MgSc2Al9 [P4/mmm], neutral Al-on-Mg antisite, 48-atom cell
functional: r2SCAN
avg. 1NN radial relaxation around the defect (+ outward, − inward): -0.035 Å
largest host-atom relaxation distance: 0.039 Å

Ca3 Sr4, (110)-oriented slab, t_film ≈ 10 Å, surface ∥ parent {110}_cubic, outermost Ca → Ba
functional: BEEF-vdW
calculated Eg: 0.00 eV

monoclinic Ga2 La1 Sr1 [P21/m]
functional: r2SCAN
formation enthalpy: -0.60 eV per atom

V3Mo [Fm-3m], W substituting for Mo, 1 in 8
functional: r2SCAN+D3(BJ)
substitution energy E_sub: 0.09 eV

tetragonal Fe2 Sc1 V1 [P4/mmm]
functional: r2SCAN-L
remark: doubtful
average electron speed at the Fermi level: 1.805 10⁵ m/s

orthorhombic Cd3 In3 Pd2 [Amm2]
functional: r2SCAN
mass density: 8.928 g cm⁻³
mean nearest-neighbour distance: 2.793 Å
lattice constant a: 8.893 Å
cell length b: 3.795 Å
lattice constant c: 9.859 Å
avg. distance from In to its 3 NNs: 2.807 Å

(010)-oriented orthorhombic Bi3 Ni1 surface [Pnma], 10.2 Å slab
functional: r2SCAN
workfunction: 4.17 eV

(001)-oriented tetragonal Ag2 Mg4 Sr1 surface [P42/mnm], 11.4 Å slab
functional: SCAN+rVV10
remark: doubtful: it includes the strain energy of another functional's geometry
E_surf: 0.95 J/m^2

Cu3PS4 [Pmn21]
functional: HISS
calculated largest gap near EF: 3.101 eV
calculated energy gap between occupied and unoccupied states: 3.101 eV

monoclinic S1 Se3 Ta1 W1 [Cm], Ta-site vanadium (next to 1 S and 5 Se), sublattice concentration 1/4
functional: r2SCAN+D3(BJ)
N(E) within ~0.4 eV of EF: 0.200 states/eV per atom
near-EF spin polarization: -4.44 %
total magnetic moment per cell: 1.944 μ_B
maximum site-projected spin moment: 1.476 μ_B

cubic Al2 La1 Sc1 [Fm-3m], neutral vacancy on the Al sublattice (V_Al), 64-atom cell, μi = μi(pure element)
functional: rev-vdW-DF2
remark: doubtful: it includes the strain energy of another functional's geometry
formation energy: 1.03 eV

hexagonal Ge1 Mn1 Ta1 [P-62m], Ta-site Nb (Nb_Ta), sublattice concentration 1/9
functional: PBEsol
remark: doubtful
substitution energy E_sub: -0.75 eV

(10-10)-oriented hexagonal Bi2 Pd1 Y6 surface [P-62m], 14.5 Å slab
functional: HSE06
N(E) within ~0.2 eV of EF: 0.814 states/eV per atom

(11-20)-oriented trigonal Cr1 Hf1 N3 Ti1 surface [P3m1], 9.2 Å slab
functional: HSE03
remark: not the ground state
maximum site-projected spin moment: 2.607 μ_B

Cu4MnSe4 [I-42m], (001) surface, 5.6 Å film
functional: r2SCAN
calculated Eg: 0.00 eV

tetragonal Co1 Ir3 La2 Si4 [P-4m2], neutral Si-on-Ir antisite (Si_Ir) (site 1 of 3), 30-atom cell, μi = μi(pure element)
functional: PET-OMat-S (machine-learned potential)
formation energy: 1.79 eV

monoclinic Be1 Cd2 Mg1 Te4 [Cm]
functional: HSE06
minimum interatomic distance: 2.440 Å

tetragonal Ba1 Nb3 O6 Ta1 [I4/mmm]
functional: TM
remark: doubtful: it includes the strain energy of another functional's geometry
ΔE_mix vs. P4/mmm BaNb4O6 and P4/mmm BaTa4O6: -5.538 meV per atom

orthorhombic Al5 Ga3 P8 [Amm2], neutral H interstitial (H_i), 32-atom cell, μi = μi(pure element)
functional: PBEsol
formation energy: 1.65 eV

monoclinic Mg6 S1 Se1 Te4 [Cm]
functional: B1WC
calculated Eg: 2.89 eV

TaNbC2 [R3m], neutral C vacancy (site 2 of 2), 28-atom cell
functional: HSE06
N(E) within ~0.4 eV of EF: 0.193 states/eV per atom

(100)-oriented tetragonal Ag3 Mg4 surface [I4/mmm], 6.6 Å slab
functional: r2SCAN
N(E) within ~0.2 eV of EF: 0.257 states/eV per atom

monoclinic As3 In8 Sb5 [Cm], As-site Si (Si_As) (site 2 of 3), sublattice concentration 1/9
functional: r2SCAN
lattice constant a: 7.811 Å
cell length b: 4.511 Å
lattice constant c: 29.70 Å
average of the 4 shortest interatomic distances from the doping site: 2.616 Å
volumetric strain based on volume per atom: -0.307 %

Ca2TiPt3Si4 [P-4m2], neutral Si vacancy (site 2 of 3), 40-atom cell
functional: TM
N(E) within ~0.4 eV of EF: 0.511 states/eV per atom